Simulation summary

r2SCAN+rVV10 with HSE06 band edges gives single-layer molybdenum disulfide/titanium(101̄0) (remark: the sheet didn't stay whole; this method failed a lab check: a barrier's change between two contacts, against spectra) an electron barrier of 1.16 eV and a hole barrier of 0.921 eV.

r2SCAN+rVV10 with HSE06 band edges gives a cubic LaCd(110) contact on orthorhombic calcium zirconate (010), fit 2 (remark: this method failed a lab check: a barrier's change between two metals on one substrate) an electron barrier of 1.01 eV and a hole barrier of 4.62 eV.

r2SCAN+rVV10 with HSE06 band edges predicts that Fm-3m Pd(110) on I-42d ZnSnP2(110) (remark: this method failed a lab check: a barrier's change between two metals on one substrate) has an electron barrier of 1.16 eV and a hole barrier of 0.561 eV.

r2SCAN with HSE06 band edges predicts that SiGe(110) covered by barium has an electron barrier of 0.644 eV and a hole barrier of 0.390 eV.

r2SCAN+rVV10 with HSE06 band edges predicts that a C49 zirconium disilicide (001) contact on monoclinic zirconia(110) (remark: this method failed a lab check: a barrier's change between two metals on one substrate) has an electron barrier of 1.38 eV and a hole barrier of 3.82 eV.

r2SCAN+rVV10 with HSE06 band edges gives P63/mcm Ta5N6(10-10) on Immm Rb2PtS2(001) (remark: this method failed a lab check: a barrier's change between two metals on one substrate) an electron barrier of 0.313 eV and a hole barrier of 2.10 eV.

r2SCAN+rVV10 with HSE06 band edges predicts that a hexagonal beryllium(0001) contact on orthorhombic strontium zirconate (101), fit 2 (remark: this method failed a lab check: a barrier's change between two metals on one substrate) has an electron barrier of 1.82 eV and a hole barrier of 3.48 eV.

r2SCAN+rVV10 with HSE06 band edges predicts that a hexagonal carbon(0001) contact on rhombohedral Y₆WO₁₂(101̄1) (remark: this method failed a lab check: a barrier's change between two metals on one substrate) has an electron barrier of 1.93 eV and a hole barrier of 2.49 eV.

r2SCAN+rVV10 with HSE06 band edges gives ruthenium(0001)/hafnium silicate (100) an electron barrier of 2.98 eV.

r2SCAN with HSE06 band edges gives silicon(110) covered by Gd₃Si₅ (remark: this method failed a lab check: a barrier's change on adding atoms; 4f levels left out) an electron barrier of 0.416 eV and a hole barrier of 0.703 eV.

r2SCAN+rVV10 with HSE06 band edges gives a cubic ScPd₃(100) contact on rhombohedral sodium lutetium sulfide (101̄4) (remark: this method failed a lab check: a barrier's change between two metals on one substrate) an electron barrier of 0.976 eV and a hole barrier of 2.27 eV.

r2SCAN with HSE06 band edges gives aluminum arsenide (001) covered by chromium (remark: this method failed a lab check: a barrier's change between two contacts on one III–V crystal; this method failed a lab check: a barrier's change between two nitrides or other such compounds on Si or Ge) an electron barrier of 0.800 eV and a hole barrier of 1.19 eV.